Calculated properties

BaCu3SbO5 (space group P2/m) by r²SCAN → crystallographic density D_x 5.90 g/cm3, decomposition energy (negative if stable) 69 meV/atom, cohesive energy per atom 4.45 eV atom⁻¹
bridgmanite (MgSiO3) (space group Pnma) by r²SCAN → crystallographic density D_x 4.10 g/cm3, decomposition energy (negative if stable) 201 meV/atom, cohesive energy per atom 5.85 eV atom⁻¹ [experiment: density = 4.108 g/cm³ (orthorhombic perovskite)]